Al(CH₃)₃/Cu(111) adsorption system
functional: r2SCAN+rVV10//rev-vdW-DF2
remark: the same calculation in rev-vdW-DF2 missed its lab check on binding energies
adsorption free energy in the harmonic approximation at 200 °C and 10 Pa: 0.11 eV
adsorption free energy in the harmonic approximation at 300 °C and 10 Pa: 0.36 eV
adsorption free energy in the harmonic approximation at 400 °C and 10 Pa: 0.60 eV

diamond cubic elemental silicon, hydrogen on a lattice site (H_Si), charge state +1, H relaxed off-center, resembling an interstitial–vacancy pair
functional: r2SCAN
distance of the hydrogen atom from its nominal lattice position: 1.05 Å

cyclo[CH(CH₂CH₃)CH₂CH₂CH₂CH₂] surface species on nickel (111)
functional: optB88-vdW//rev-vdW-DF2
remark: the same calculation in rev-vdW-DF2 missed its lab check
E_ads (negative if bound): -0.88 eV
formation energy referenced to gas-phase CH₄ and H₂: 3.77 eV

ligand substitution [Fe(H₂O)₆]²⁺ + C₂H₈N₂ ⇄ [Fe(C₂H₈N₂)(H₂O)₄]²⁺ + 2 H₂O in aqueous medium, ligand, in any protonation state: ethylenediamine
functional: LC-ωPBE-D3(BJ)/SMD//B3LYP-D4 with no outer waters
remark: the same calculation in ωB97M-V/SMD missed its lab check; the method's mean absolute error on like measurements is 8.8 log units
log₁₀ K_bind (25 °C): 12.7

the reaction ZrCl4* → ZrCl3* + Cl* on Si-terminated ZrSi2(021) (axes c < a < b)
functional: r2SCAN+rVV10//rev-vdW-DF2
remark: the same calculation in rev-vdW-DF2 missed its lab check; the barrier may be too low, as DFT didn't follow the whole path
barrier height from the adsorbed reactant to the transition state: 0.05 eV
apparent activation barrier, referenced to the gas-phase reactant: -1.59 eV

*CH₃ → *CH₂ + *H on the Al/Rh-terminated RhAl(110) facet
functional: rev-vdW-DF2
transition-state C–H bond length for the bond being broken: 1.73 Å
rigid-slab imaginary frequency at the first-order saddle point, given as a positive number: 722 cm-1
net adsorbate charge at the transition state from Bader analysis: -0.52 e
ΔZPE‡ (forward): -0.12 eV

an isolated pair of neutral Sn and Cs atoms, lowest electronic state found, classical scattering by the repulsive part of the potential, by centre-of-mass energy
functional: scalar-relativistic LDA
remark: not checked against measurements
MTCS at 100 eV: 6.04 Å²
MTCS at 300 eV: 3.77 Å²
MTCS at 1000 eV: 2.12 Å²
MTCS at 3000 eV: 1.13 Å²

the reaction SiF2I* → SiF2* + I* on Co/Si-terminated CoSi(100)
functional: rev-vdW-DF2
remark: this method missed its lab check
barrier height from the adsorbed reactant to the transition state: 0.19 eV

amorphous Si₃N₄ with surface densities of 4.3 NH₂ and 4.3 NH per nm², (cyclopentadienyl)tris(dimethylamido)hafnium adsorbed on a full inhibitor layer of acetylacetone (enol) (bound by Hacac + NH2* → C5H7O2* + NH3; 3.4 per nm²), less one molecule per cell,, 1.16 nm² surface unit cell, gas-phase pressure of 10 Pa
functional: transition-state theory on HSE06-D3(BJ)//r2SCAN+rVV10
remark: not checked against measurements; one patch of a glass that a learned potential made; the slab has a lower form; with estimated vibrations
log10(equilibrium coverage) of the molecularly adsorbed species at 250 °C, as a fraction of sites and with reactions neglected: -7.6

Si(001)-2×1 with H termination, reaction GeCl2(g) + H* → GeHCl2* (insertion in a surface bond) at a surface Ge atom next to Ge, 2.36 nm² supercell
functional: r2SCAN+rVV10
length of the new Ge-Ge bond in the product: 2.41 Å
final length of the Ge-H bond formed in the reaction: 1.53 Å

N-doped anatase TiO₂ (2 N on O sites and 1 O vacancy per 16 formula units), most stable configuration found, stress-free, Pm symmetry
functional: PBEsol
remark: not checked against measurements
minimum Γ-point optical phonon wavenumber (47-atom cell, without LO/TO splitting): 58 cm-1
highest optic-mode wavenumber at the Brillouin-zone centre (cell of 47 atoms, LO–TO splitting omitted): 994 cm-1

La:Hf₀.₅Zr₀.₅O₂, monoclinic P21/c, with La on 6.25% of cation sites, compensating V_O on 1.56% and uncompensated V_O on 1.56% of O sites, zero pressure, one Hf₁₅Zr₁₅La₂O₆₂ SQS
functional: r2SCAN+rVV10
O effective coordination number: 3.4
average bond length lav of O: 2.139 Å

Si at the Σ5 (310)[001] symmetric tilt grain boundary in fcc Al, 0.99 solute atoms per nm²
functional: PBEsol
remark: the same calculation in r2SCAN missed its lab check
min. E_seg, E(most stable segregation site) − E(most stable site in bulk Al): -0.21 eV

titanium mononitride [Fm3̄m], tensile axis ∥ [100], all other σij = 0
functional: r2SCAN
remark: past the first instability in r2SCAN
length of the most stretched Ti–N bond at 10% tensile strain: 2.327 Å
length of the most stretched Ti–N bond at 12.5% tensile strain: 2.380 Å
length of the most stretched Ti–N bond at 15% tensile strain: 2.433 Å
length of the most stretched Ti–N bond at 17.5% tensile strain: 2.486 Å

aqueous conversion of [Hg(NH3)3(H2O)2]²⁺ (trigonal bipyramidal, singlet) to [Hg(NH3)3]²⁺ (T-shaped, singlet), balancing H2O in the liquid state
functional: ωB97M-V/SMD//B3LYP-D4 with no outer waters
remark: not checked against measurements
ΔG° at 25 °C: -4.8 kJ mol⁻¹

ScNiAl₂ [Cmcm]
functional: r2SCAN
remark: not checked against measurements
ħ²ω_p² (Drude, E ∥ a): 23.8 eV²
ħ²ω_p² (Drude, E ∥ b): 16.2 eV²
square of the intraband plasma energy along the c axis: 9.88 eV²

bare (110) face of NiAl, surface Ni atom (bonded to 6 Al and 4 Ni, and to Mo of the adsorbate; 0.1 Å below the adsorbate-free surface's top heavy atom; one of 2 alike) beside reacted Mo(CO)6 (split into C5MoO5 (on Al and Ni) and CO (on Ni)), surface coverage 1.08 nm⁻²
functional: r2SCAN ΔSCF on r2SCAN+rVV10 geometries
remark: its lab check passed, but had no case like this; other products may be lower
Ni 2p3/2 core-electron binding energy (CEBE) from EF on a scale anchored to one measured line: 852.59 eV
ΔBE(Ni 2p3/2) vs. the substrate peak: -0.28 eV
initial-state term of ΔEB(Ni 2p3/2) relative to the substrate line: -0.27 eV
relaxation contribution to the Ni 2p3/2 chemical shift with respect to the substrate peak: -0.01 eV

aqueous complex formation ([Ni(H₂O)₆]^2+ + C₉H₆NO^- = [Ni(C₉H₆NO)(H₂O)₄]^+ + 2 H₂O), ligand, in any protonation state: 8-hydroxyquinolinate
functional: ωB97M-V/SMD//B3LYP-D4 with no outer waters
remark: this method missed its lab check; the method's mean absolute error on like measurements is 8.1 log units
log₁₀ K_bind (25 °C): 18.4
standard free energy of reaction (ΔG°_r, 25 °C): -104.9 kJ mol⁻¹

short-circuited TaN(111)/Al₀.₇₅Sc₀.₂₅N(0001)/TaN(111) capacitor with a wurtzite film and N-terminated electrodes, 8-cation-layer film, minority cations ordered in zigzag chains, NaCl-type TaN electrodes strained to the film's lattice, monodomain, sharp interfaces
functional: RPBE on r2SCAN+rVV10 geometries
remark: not checked against measurements; an electrode reconstructed
out-of-plane electric field Ez inside the film (negative if antiparallel to P): 2.2 MV/cm

amorphous SiO₂ with 4.1 Si-CH₃ groups/nm², surface C atom (bonded to 3 H, and to C of the adsorbate; 0.8 Å below the adsorbate-free surface's top heavy atom) beside reacted C2H4 (turned into C3H7 (with CH3 from the slab, on Si)), surface coverage 0.69 nm⁻²
functional: HSE06 ΔSCF on r2SCAN+rVV10 geometries
remark: its lab check passed, but had no case like this; one small patch, and a learned potential made the glass; other products may be lower
C 1s core-electron binding energy (CEBE) from the adsorbate-free substrate's vacuum level on a scale anchored to one measured line: 289.53 eV

cubic diamond (carbon), carbon–carbon complex (Cᵢ–Cᵢ), lowest-energy structure taken separately for each charge
functional: HSE06
lowest diagonal component of the elastic dipole tensor in its principal axes, for charge state +1 and a Fermi level at the valence band edge (positive if it swells the crystal): 19.4 eV
elastic dipole P_mid (intermediate eigenvalue, positive for outward expansion of the crystal), charge +1, EF = VBM: 22.1 eV
P1 in the +1 charge state for EF = Ev (elastic dipole principal values ordered P1 ≥ P2 ≥ P3, positive for dilatation of the crystal): 122.1 eV

SiH3(NMe2) adsorbed on fluorinated anatase TiO2(101), with 5.2 terminal F and 5.2 bridging F per nm², molecular adsorbate, areal density 0.86 nm⁻²
functional: r2SCAN+rVV10
remark: not checked against measurements; the gap nearly closes, so it's sensitive to the cell and method
adsorption energy E_ads (negative = exothermic): -0.63 eV

a Ga dangling bond (backed by two As and one O) near the interface of Al2O3 on Ga-terminated GaAs(001), 0.8 Å into the GaAs from interface 1, the upper cation-terminated (001) face of GaAs against Al2O3, total charge -1, reaction: Ga-H + H in a bond of the channel → bare Ga + H2
functional: HISS
remark: one path at one site in one model; the H2 is bound to the site; an end point may not be fully relaxed; the path dips below its start; not checked against measurements
energy of the initial state relative to the neutral dangling bond alone, H2 in the gas and an electron at the conduction edge of GaAs: -0.80 eV

baddeleyite-type hafnium dioxide, indium interstitial (Inᵢ), in the most stable geometry along its diffusion pathway
functional: HSE06
remark: a rival form or path lies close; not checked against measurements
relaxation volume for q = +3, EF at the VBM: 14.8 Å^3
trace of the relaxation volume tensor for q = +3, EF at the CBM: 15.0 Å^3

unsupported 8-cation-layer (101) slab cleaved from ferroelectric o-ZrO₂ (Pca21), polar along c, each face carrying 3 × 2 F in place of 3 O per 37 Å²
functional: one-shot HSE06 on r2SCAN+rVV10 orbitals and geometries
remark: not checked against measurements; it may have no barrier to the lower form; only metastable; the k-mesh can miss a band edge
ionisation potential at the positive polar surface: 9.41 eV
ionisation energy at the polarisation's negative face: 10.45 eV
electron affinity χ of the positively poled surface: 4.38 eV
E_vac − E_CBM at the negative polar face: 5.42 eV
calculated band gap Eg (counting any surface states): 5.03 eV

Sn₂Y [Cmcm], r2SCAN-relaxed structure, c < a < b
functional: r2SCAN
areal ballistic conductance for transport normal to the (001) plane: 0.549 ×10¹⁵ S/m²
areal ballistic conductance for transport normal to the (100) plane: 0.450 ×10¹⁵ S/m²
areal ballistic conductance for transport normal to the (010) plane: 0.377 ×10¹⁵ S/m²
areal ballistic conductance for transport normal to the (110) plane: 0.447 ×10¹⁵ S/m²
areal ballistic conductance for transport normal to the (101) plane: 0.485 ×10¹⁵ S/m²
areal ballistic conductance for transport normal to the (011) plane: 0.549 ×10¹⁵ S/m²

Ir₂Si [Pnma]
functional: optB88-vdW//rev-vdW-DF2
enthalpy of formation at 298 K (harmonic approximation): -0.389 eV/atom

L12 scandium trialuminide [Pm3̄m]
functional: RPBE//rev-vdW-DF2
remark: not checked against measurements
harmonic-level free energy change on formation from the elements at 200 °C: -0.411 eV/atom
harmonic-level free energy change on formation from the elements at 300 °C: -0.405 eV/atom
harmonic-level free energy change on formation from the elements at 400 °C: -0.399 eV/atom

non-crystalline In–Ga–Zn oxide with [In]:[Ga]:[Zn] = 3:1:2, Zn atom (bonded to 4 O and 1 H; to 4 O without the defect; 1.72 Å from the defect) at interstitial H (charge -1; as H on metal; nearest metals Zn at 1.7 Å, Zn at 1.7 Å, In at 3.0 Å, In at 3.2 Å and Ga at 3.3 Å)
functional: r2SCAN
remark: not checked against measurements; a learned potential made the glass; the structure isn't a minimum in HSE06; usually not the lowest form at this charge; includes a lasting rearrangement of the glass; without the cell's charged background, about 0.2 eV higher per unit of positive charge; with the core hole its sign may differ
Zn 1s binding energy shift in the initial-state approximation, relative to the Zn mean in the pristine film: 0.20 eV
initial-state Zn 1s core-level shift (CLS) from the same atom's binding energy in the pristine structure: 0.10 eV

wurtzite AlN alloyed with Zn and Ti at 16.7% and 16.7% of the cation sites, respectively, (0001) film, -3% biaxial strain, one Al₃₂Zn₈Ti₈N₄₈ SQS
functional: PBEsol
remark: not checked against measurements
ε⊥^S (static, E ⊥ c): 10.26
ε33^S (static): 11.97

a parallel bilayer of MoSi2N4 in AbBcBbA BcCaCcB stacking, sites lettered from the bottom, anions in capitals, doped by two symmetric gates, carriers at 300 K, atoms held fixed, steps are vacuum above minus below, each extrapolated to the plane midway between the outermost atoms
functional: LDA
remark: the same calculation in r2SCAN+rVV10 missed its lab check
electrostatic potential step at p = 3×10¹³ cm⁻²: 15.0 mV
electrostatic potential step at p = 1×10¹³ cm⁻²: 42.7 mV
electrostatic potential step at p = 0.3×10¹³ cm⁻²: 91.9 mV
Δφ at zero carrier concentration: 135.8 mV
electrostatic potential step Δφ at a 2D electron density of 0.3×10¹³ cm⁻²: 82.3 mV
electrostatic potential step Δφ at a 2D electron density of 1×10¹³ cm⁻²: 38.2 mV

bare Ru(0001), reaction [C2H2N3]H* + Hf(NMe2)4 → [C2H2N3]Hf(NMe2)3* + HNMe2 (Hf(NMe2)4 = tetrakis(dimethylamido)hafnium) at a full inhibitor layer of 1,2,4-triazole (bound by triazole → C2H3N3*; 3.8 per nm²), less one molecule per cell,, 1.57 nm² cell
functional: optB88-vdW//r2SCAN+rVV10
remark: not checked against measurements; the separated products may be too high
reaction energy between isolated reactants and isolated products: -1.49 eV